Simulation summary

alpha-Zn2V2O7, at 4.5 GPa by PBEsol → calculated smallest direct gap 2.051 eV
epsilon-Bi2O3, uniaxial strain ε = +1% along [100] by PBEsol → calculated smallest direct gap 2.280 eV [expt.: unstrained Bi2O3 (β, tetragonal, P-421c): band gap 2.58 eV]